Calculated properties

| compound | symmetry | case | functional | remark | result |
|---|---|---|---|---|---|
| SiC | F-43m | Zr on Si's site at the coherent twin boundary on (111), a rotation twin, charge 0 | r²SCAN | not checked against measurements | E_seg at the site nearest the fault plane, negative for binding 0.028 eV; minimum segregation energy among sites near the fault, negative if attractive -0.204 eV; change in fault energy per 1% of sites, estimated for a dilute random solid solution -2.2 mJ/m² |
| ruthenium metal | #194 | germanium on a ruthenium site at an I2-type (0001) stacking fault | RPBE on r2SCAN geometries | not checked against measurements; the reference site may not be converged | E_seg at the site nearest the fault plane, negative for binding -0.483 eV |
| aluminum | #225 | substitutional Cu solute on the Al site at a coherent (111) twin boundary | r2SCAN (VASP) | not checked against measurements | E_seg at the site nearest the fault plane, negative for binding 0.015 eV; minimum segregation energy among sites near the fault, negative if attractive -0.012 eV |
| metallic rhodium | #225 | Re_Rh at the unstable stacking fault along the 1/6[112̄] slip path on (111) | PBEsol on r2SCAN geometries | not checked against measurements | E_seg at the site nearest the fault plane, negative for binding 0.100 eV; minimum segregation energy among sites near the fault, negative if attractive -0.106 eV |
| Si | Fd-3m | interstitial K at the coherent twin boundary on (111), charge +1 | HSE06 on r2SCAN geometries (VASP) | not checked against measurements | ΔE_seg, most favourable site in the fault, negative values favouring segregation -1.563 eV |
| gallium antimonide | #216 | substitutional C solute on the Sb site at a coherent (111) twin boundary, a rotation twin, charge -1 | HSE06 on r2SCAN geometries | not checked against measurements | dopant segregation energy at the site closest to the fault plane, taken from the side of the polar fault with the lower dopant energy, negative values meaning segregation is favored 0.049 eV; minimum segregation energy over sites near the planar fault, for the side of the polar fault on which the defect has the lower energy, negative if bound to the fault 0.004 eV |